Simulation summary

Crystal & Symmetry & System & Functional & Remark & Result \\
\hline
NiSi2 (fluorite, C1), Σ11 (113)[1-10] symmetric tilt GB, Ni on Si site & - & one antisite atom per 0.72 nm² & r2SCAN meta-GGA & not checked against measurements & Rice-Wang change in work of separation per antisite atom, with the antisite atom left at its as-cleaved site (negative = embrittling) 1.39 eV; change in the work of separation per area (antisite atom left where the cleavage finds it) 0.31 J/m²; free-surface segregation energy from a substitutional site in bulk NiSi2 (negative if bound) (antisite atom left where the cleavage finds it) 1.63 eV \\
wurtzite AlN & - & Pd in an interstitial position (Pd_i) & DD-RSH-CAM & a lower state may be missing; a charge may not be stable; this method missed its lab check & upper limit of the stable charge-state range 4 e; q_min (lowest stable charge state) -2 e \\
isolated neutral Ta–Ta atom pair & - & most stable electronic state found, E = 0 for the dissociated atoms & scalar-relativistic LDA & not checked against measurements & pair interaction energy at an interatomic distance of 0.4 Å 10100.3 eV; pair interaction energy at an interatomic distance of 0.45 Å 7035.4 eV; pair interaction energy at an interatomic distance of 0.5 Å 4946.4 eV; pair interaction energy at an interatomic distance of 0.6 Å 2508.4 eV; pair interaction energy at an interatomic distance of 0.7 Å 1337.1 eV; pair interaction energy at an interatomic distance of 0.8 Å 748.1 eV \\
S_Si at the CoSi2(111)/3C-SiC(111) coincidence interface with Si termination on both sides & - & 1.10 nm² of interface per solute atom, surface cell ratio 9:13, relative rotation 13.9°, residual SiC strain 1.5% / 1.5% & r2SCAN meta-GGA & not checked against measurements; an idealized interface, with no sites tried inside the SiC; includes a transfer of charge that parted faces wouldn't have & bulk-to-surface segregation energy (substitutional in CoSi2 to the SiC fracture face, negative when the surface is preferred) -1.74 eV \\
H-covered Si0.75Ge0.25(001)-2×1 & - & reaction H* + H* → H2(g) (recombinative desorption) at neighbouring atoms of two dimers in one row (Si-H and Si-H), 2.41 nm² cell & RPBE//r2SCAN+rVV10 & r2SCAN+rVV10 missed its lab check on barriers; one random arrangement of the alloy & activation barrier 2.13 eV; reverse activation energy from the adsorbed products 0.00 eV; overall kinetic barrier for reaction and desorption (largest cumulative climb between any state and a later one) 2.14 eV \\
formation of MoH* and H2* from MoH2* and H* on Si-terminated MoSi2(10-11) (hexagonal phase) & - & - & harmonic transition-state theory on r2SCAN+rVV10//rev-vdW-DF2 & the same calculation in rev-vdW-DF2 missed its lab check on barriers; the surface itself rearranges; an adsorbed atom has sunk below the surface; the saddle is only one stage's, and another may be higher; DFT didn't follow the whole path & log10 of the site-normalized forward rate constant in s⁻¹ at unit coverages, 200 °C 3.3; log10 of the site-normalized forward rate constant in s⁻¹ at unit coverages, 300 °C 5.2; log10 of the site-normalized forward rate constant in s⁻¹ at unit coverages, 400 °C 6.4 \\
a-InGaZnO (In:Ga:Zn = 2:2:1) & - & O atom (bonded to 3 In and 1 Zn; 3.86 Å from the defect) at interstitial H (charge +1; as a hydroxyl; nearest metals Ga at 2.5 Å, Zn at 2.6 Å, In at 2.8 Å, In at 2.8 Å and In at 3.0 Å) & LAK on r2SCAN geometries & such values missed their lab check; a learned potential made the glass & nuclear quadrupole coupling constant C_Q of ¹⁷O -2.37 MHz \\
Ir & Fm-3m & Al on Ir's site at the coherent twin boundary on (111) & r2SCAN meta-GGA & not checked against measurements; the reference site may not be converged & segregation energy at the site closest to the fault plane (negative = bound) -0.129 eV; E_seg at the most stable site near the fault, negative for binding -0.133 eV \\
wz-Al0.75Sc0.25N with a cation-site B concentration of 8.33% & - & (0001) layer biaxially strained by +1%, one Al32Sc12B4N48 quasirandom cell, no configurational averaging & r2SCAN meta-GGA & the same calculation in r2SCAN+rVV10 missed its lab check & ε∞ (E ⊥ c) 4.88; high-frequency dielectric constant parallel to the c axis 5.08 \\
dissociation of gaseous RuCl2(NH2) into RuCl2 and NH2 & - & - & ωB97M-V//ωB97X-D3(BJ) & not checked against measurements & energy required to break the bond at T = 0 K 2.18 eV \\
clean β-Si3N4(0001) surface & - & etch step *Si + *NH2 + HF(g) → *Si-F + NH3(g) (HF turning NH2 into NH3; once the site has reacted with 2 HF), computational cell spanning 1.50 nm² in the surface plane & HSE06-D3(BJ)//r2SCAN+rVV10 & not checked against measurements; the surface is metastable, as it has a lower form & reactant adsorption energy (negative if bound) -0.68 eV \\
Er-doped antipolar orthorhombic Pbca ZrO2 with 12.5% Er on the cation sites and 3.12% charge-compensating O vacancies on the O sites & - & cell and ions relaxed to zero stress, single Zr28Er4O62 SQS cell & GGA-PBEsol & not checked against measurements; 4f levels left out & computed band gap (counting any defect levels) 3.71 eV \\